EAM (force field) predicts that Ti4TaCo3 (space group P4/mmm) (+1.6% uniaxial strain along [110], other dimensions held) has a strain energy of 2.412 meV/atom and an axial stress under uniaxial loading (tensile positive) of 3.142 GPa.